Simulation summary

Calculations on IrNi3Cu6Al2 (P3m1) with r2SCAN+rVV10 yield a volume of 11.7 Å³ per atom. With r²SCAN, we obtain for monoclinic Pb2HgS2Cl2 (C2/m) (+3% biaxial strain in the (001) plane) (remark: doubtful: it relaxed to a cell whose proportions differ from the given one's by over 8%) a calculated smallest direct gap of 2.541 eV. Calculations on Ag2Co5Cu (Cmmm) with HSE06 (remark: doubtful: it includes the strain energy of another functional's geometry) yield a formation energy of 0.18 eV per atom. With r2SCAN+D3(BJ), we obtain for trigonal NbW2S8 (P-3m1) a volume of 24.2 Å³ per atom. With LDA, we obtain for NaInP (P-1) (remark: doubtful: the gap is so narrow that the bands may be inverted) a hole mass (harmonic mean over directions) of 0.288 m_e. With HSE06, we obtain for cubic NbV4Co (F-43m) a net magnetic moment of 0.48 μB per atom. Calculations on rhombohedral MgLa2CrO6 (R-3) (-1.6% biaxial strain in the (0001) plane) with PBEsol yield a density of states within about 0.2 eV of the Fermi level of 0.512 states/eV per atom, a spin polarisation near the Fermi level of 100 %, a largest spin moment on one atom of 1.845 μB, an energy relative to the unstrained cell of 6.474 meV/atom and a mean in-plane stress, positive in tension of -5.481 GPa. Calculations on rhombohedral RbNa2P (R3m) with LDA yield a density of states within about 0.2 eV of the Fermi level of 0.235 states/eV per atom and a mean Fermi velocity of 1.288 10⁵ m/s.